Calculated properties

crystal	symmetry	case	functional	result	lab value
Ba1 O6 Sr1 Ti2	Fm3̄m, no. 225	ε_biax = -1.5% in the (001) plane	rigid-ion Morse (force field)	elastic strain energy 4.226 meV atom⁻¹; average in-plane stress (σ_xx + σ_yy)/2 (tensile > 0) -3.709 GPa	-
Cr1 N1	P6̄m2, no. 187	-	GGA-PBE	DOS within ~0.2 eV of E_F 0.709 states/eV per atom; Fermi velocity averaged over the Fermi surface 3.308 10⁵ m/s; G_H 231.0 GPa; Young's modulus E in the Hill approximation 569.5 GPa; elastic modulus C11 678.2 GPa; elastic modulus C12 168.2 GPa	Cr1 N1 (B1-NaCl, Fm-3m): Young's modulus 400 GPa